Simulation summary

When the (110) surface of TiTa (P4/mmm) (8.2 Å film) is calculated with HSE06, the DOS within ~0.2 eV of E_F is 0.740 states/eV per atom.